With GGA-PBEsol, we obtain for the band of the O-H stretch of hydrogen-bonded OH bonded to Si (the higher in wavenumber of 2 such; one mode per cell) at the reacting site after the step O-SiMe3* + SiH(NMe2)3 → O-SiH(NMe2)2* + SiMe3(NMe2) (earlier: SiMe3(NMe2) binds at O-H and loses NMe2 as HNMe2) on Q³ α-cristobalite SiO2(101) surface (4.9 SiOH nm⁻²) (1.6 nm² per periodic cell) (remark: not checked against measurements; the product may have lower forms) a per-cell infrared absorption intensity for light polarized normal to the surface of 17 km/mol.